DFT results

r2SCAN run on Y2CuTe (space group R3m), on the lattice of Y2PdTe finished: resistivity ρ at 300 K = 105.1 μΩ·cm
HSE06+BSE run on BiAg2KCl6 (space group R-3, No. 148) finished: electron–hole binding energy of the lowest direct excitonic state = 0.986 eV, spectral position of the lowest-energy bright exciton = 3.537 eV, refractive index at 589 nm including excitonic effects = 2.002
DD-r2SCANH+SOC run on GaInTe3 (space group P21/m, No. 11) finished: calculated energy band gap = 0.91 eV
HSE06 run on Sr2N2Cl (space group C2/c, No. 15), -1% biaxial strain in the (001) plane finished: calculated energy band gap = 0.00 eV
PBEsol run on W5Ta (space group Cmmm, No. 65) finished: crystal density = 19.10 g/cc, average nearest-neighbour interatomic distance = 2.737 angstrom, unit-cell parameter a = 4.487 angstrom, lattice constant b = 9.517 angstrom, unit-cell edge length c = 4.480 angstrom, average distance from the W site to its 8 nearest neighbors = 2.745 angstrom
SG4 run on ordered Mg0.5Hg0.5O (space group R-3m, No. 166) finished: directional harmonic mean hole mass ⟨1/mh*⟩⁻¹ = 1.310 m₀, G_VRH = 25.33 GPa, modulus of elasticity (Hill average) = 70.25 GPa, C11 = 145.1 GPa, C12 = 48.04 GPa
vdW-DF3-opt2 run on MgSrO2 (space group P3121, No. 152) finished: calculated energy band gap = 3.21 eV
HSE06 run on Au2Ta (space group I4/mmm, No. 139) (remark: without LO-TO splitting) finished: top zone-centre optical mode = 149 1/cm
rVV10 run on ZrHfSe2Te2 (space group Cm, No. 8), +3% biaxial strain in the (100) plane finished: E(ε) − E(0) = 13.89 meV/atom, average of the two in-plane principal stresses (tension taken as positive) = 2.578 GPa
PBEsol+D4 run on wurtzite GaP (space group P63mc), at 2 GPa finished: lowest optical phonon frequency at Γ (imaginary shown as negative) = 69.51 1/cm, mean clamped-ion dielectric constant = 10.19, isotropically averaged refractive index n(λ → ∞) = 3.191 [experimental value: GaP (cubic, F-43m) at ambient pressure: electronic permittivity 9.11; GaP (sphalerite, F-43m) at ambient pressure: refractive index 3.37]
PBEsol run on Cd5PbS6 (space group R3, No. 146), on the lattice of PbCd5Se6 (remark: without LO-TO splitting) finished: top zone-centre optical mode = 251 1/cm
HSE06 run on Nb2TiZrN2 (space group Pm, No. 6), on the lattice of ZrTiMo2N2 finished: calculated energy band gap = 0.00 eV